First-principles data

At the vdW-DF3-opt2 level, Ag2CuSiS2Se2 (C2) shows a density of states N(E) averaged over approximately EF ± 0.2 eV of 0.668 states/eV per atom. According to LDA, NbVRu3Ge2 (R3m) has a density of states N(E) averaged over approximately EF ± 0.2 eV of 0.126 states/eV per atom. According to WC, orthorhombic Y4CoCuS2 (yttrium cobalt copper sulfide) (Amm2) (-1.5% biaxial strain parallel to (001)) has a density of states N(E) averaged over approximately EF ± 0.2 eV of 0.623 states/eV per atom, a strain-induced change in total energy of 5.824 meV atom⁻¹ and a mean biaxial stress (tension positive) of -3.163 GPa. According to PBEsol, monoclinic Ca2Fe2N3 (calcium iron nitride) (C2/m) (uniaxially strained by -2.4% along [010], zero transverse strain) has a density of states N(E) averaged over approximately EF ± 0.2 eV of 0.579 states/eV per atom, a strain-induced change in total energy of 4.614 meV atom⁻¹ and a tension-positive uniaxial stress of -5.043 GPa.